Calculated properties

At the SevenNet-l3i5 (machine-learned potential) level, Be substituting for Ag in L1₂-ordered Pt$_3$Ag (substituted fraction x = 1/8) shows a substitution energy E$_{sub}$ of -1.31 eV.

According to DFT-PBEsol, Fe substituting for Al in NiCuAl$_2$ (space group Fm$\bar{3}$m, No. 225) (substituted fraction x = 1/16) has a substitution energy E$_{sub}$ of 1.00 eV.

According to DFT-HSE06, Cd substituting for Al (7-fold site) in SrZn$_2$Al$_5$ (space group Immm, No. 71) (substituted fraction x = 1/20) has a substitution energy E$_{sub}$ of 0.02 eV.

According to rVV10, Sb substituting for P in Ga4Al2PAs5 (space group R3) (1 in 4) (remark: doubtful: it includes the strain energy of another functional's geometry) has a substitution energy E$_{sub}$ of 0.75 eV.